r2SCAN+U run on CoLa2O12Sr2W2 in R-3m finished: Curie temperature = 0.33 K, mean field temperature = 0.68 K, Curie Weiss temperature = 0.68 K, magnon bandwidth = 0.18 meV